Calculated properties

orthorhombic OsGe2 (No. 64) by r2SCAN+rVV10 => formation energy 0.03 eV/atom
trigonal Tl2HfO3 (No. 147) by r2SCAN+rVV10 => formation energy -2.24 eV/atom
orthorhombic TiCoCu2 (No. 59) by r2SCAN meta-GGA => formation energy -0.10 eV/atom
MnSi2 (Fddd) by r2SCAN meta-GGA => formation energy -0.10 eV/atom